Calculated properties

monoclinic ZrO2 in #14, zirconium-site niobium neighboring zirconium-site strontium, charge 0, spin 1/2, about C1 symmetry, nucleus: Zr with 7 O at 1.98 to 2.49 Å, 2.1 Å from the atom with the most spin
functional: HSE
remark: this charge is never the stable one; the isotropic part is numerically unsure by about 3 MHz; the isotropic part lacks core polarization
⁹¹Zr isotropic hyperfine coupling constant: 15.2 MHz